DFT results

Calculations on tetragonal Hg1 Li1 Te2 Tl1 (I-4m2) with r²SCAN yield a lowest optical phonon at the zone centre (negative if imaginary) of 10.12 cm⁻¹, a mean electronic relative permittivity of 10.71 and a long-wavelength refractive index (mean over directions) of 3.272. With PET-OMat-S (machine-learned potential), we obtain for monoclinic Au5 Ir1 (C2/m) a lowest optical phonon at the zone centre (negative if imaginary) of 46.63 cm⁻¹. With PET-OMat-S (machine-learned potential), we obtain for Ir2Rh4Al3Cd3 (Pmmm) a lowest optical phonon at the zone centre (negative if imaginary) of 80.99 cm⁻¹. Calculations on rhombohedral ordered Cd0.6Mg0.4S0.2Se0.8 (R3m) with MACE-MPA-0 (machine-learned potential) yield a lowest optical phonon at the zone centre (negative if imaginary) of 25.40 cm⁻¹. With rVV10, we obtain for triclinic C26H17I2NO4 (P-1) a lowest optical phonon at the zone centre (negative if imaginary) of 21.28 cm⁻¹. With MACE-MPA-0 (machine-learned potential), we obtain for tetragonal Hg2 S4 Si1 (I-42m) a lowest optical phonon at the zone centre (negative if imaginary) of 16.56 cm⁻¹. With MACE-MPA-0 (machine-learned potential), we obtain for tetragonal Ca1 Ge1 Pt2 Si1 (P4/nmm) a lowest optical phonon at the zone centre (negative if imaginary) of 36.42 cm⁻¹. Calculations on tetragonal Ag1 Li1 Na2 O2 (I4/mmm) with MACE-MPA-0 (machine-learned potential) yield a lowest optical phonon at the zone centre (negative if imaginary) of 132.5 cm⁻¹. With GGA-PBEsol, we obtain for rhombohedral Al3 Ga3 In1 Sb7 (R3m) a lowest optical phonon at the zone centre (negative if imaginary) of 24.77 cm⁻¹. With GGA-PBEsol, we obtain for monoclinic Al2 Cd4 Y3 (C2/m) a lowest optical phonon at the zone centre (negative if imaginary) of 42.35 cm⁻¹. With MACE-MPA-0 (machine-learned potential), we obtain for tetragonal Ga4 Mn2 Sc1 (I4/mmm) a lowest optical phonon at the zone centre (negative if imaginary) of 88.04 cm⁻¹. With GGA-PBEsol, we obtain for tetragonal Ge1 Pt1 Si1 Ta2 (I4/m) a lowest optical phonon at the zone centre (negative if imaginary) of 49.92 cm⁻¹. With MACE-MPA-0 (machine-learned potential), we obtain for rhombohedral Br2 Hf1 Se1 (R3m) a lowest optical phonon at the zone centre (negative if imaginary) of 85.66 cm⁻¹. Calculations on tetragonal Ge1 Pd8 (I4/mmm) with PET-MAD-S 1.6 (machine-learned potential) yield a lowest optical phonon at the zone centre (negative if imaginary) of 82.70 cm⁻¹. With PET-OMAD-S (machine-learned potential), we obtain for La4Y2Ge3Se3 (P-1) a lowest optical phonon at the zone centre (negative if imaginary) of 65.89 cm⁻¹. With EAM (force field), we obtain for tetragonal Ag1 Au4 (I4/m) a lowest optical phonon at the zone centre (negative if imaginary) of 74.43 cm⁻¹.